## three-coordinate F in the HfO2 layer of a HfO2 (4.6 nm)/SiO2 (1.6 nm) gate stack with an interface dipole of +0.4 V
GGA-PBEsol results
equivalent oxide thickness: 2.64 nm